{"compound": "interstitial H in amorphous Sn-Zn-O with an Sn/Zn atomic ratio of 1/1", "system": "structure 1, 155 atoms per cell, EF = EC, μ = ½E(H2)", "method": "DFT (r2SCAN)", "remark": "a learned potential made the glass; not checked against measurements", "formation energy at the most stable site (charge +1) [eV]": -1.48, "formation energy at the most stable site (charge -1, counting only the hydride at -1) [eV]": 0.99}